Simulation summary

crystal; case; functional; remark; G_ads (harmonic), 10 Pa, 200 °C [eV]; G_ads (harmonic), 10 Pa, 300 °C [eV]; G_ads (harmonic), 10 Pa, 400 °C [eV]
HN(CH3)2 surface species on an Al3Ti(110) slab with aluminum termination; -; r2SCAN+rVV10//rev-vdW-DF2; the same calculation in rev-vdW-DF2 missed its lab check on binding energies; 0.05; 0.30; 0.55
CH2CF2* on Ir(111); -; rev-vdW-DF2; this method missed its lab check on binding energies; -0.14; 0.13; 0.39
iPr-dad adsorbed on Co/Si-terminated CoSi2(110); iPr-dad: 1,4-diisopropyl-1,4-diazabutadiene; optB88-vdW//rev-vdW-DF2; the same calculation in rev-vdW-DF2 missed its lab check on binding energies; -1.11; -0.79; -0.46
cyclo[CH2CH2CH2CH2CH2]/θ-CuAl2(001) (Al-terminated); -; r2SCAN+rVV10//rev-vdW-DF2; the same calculation in rev-vdW-DF2 missed its lab check on binding energies; 0.74; 0.96; 1.18
HCHO adsorbed on Si-terminated IrSi(011) (axes b < a < c); -; rev-vdW-DF2; this method missed its lab check on binding energies; -0.51; -0.24; 0.02
CH3CHCH2 adsorbed on Ru/Si-terminated CsCl-type RuSi(110); -; r2SCAN+rVV10//rev-vdW-DF2; the same calculation in rev-vdW-DF2 missed its lab check on binding energies; 0.28; 0.54; 0.80
SiH3Cl* on W(110); -; rev-vdW-DF2; "this method missed its lab check on binding energies; some starts fell apart, so it may be short-lived"; -1.54; -1.29; -1.04
Al(C2H5)2Cl adsorbate on the Al/Co-terminated CoAl(110) facet; -; r2SCAN+rVV10//rev-vdW-DF2; "the same calculation in rev-vdW-DF2 missed its lab check on binding energies; the slab's lower magnetic state isn't used"; -0.63; -0.34; -0.07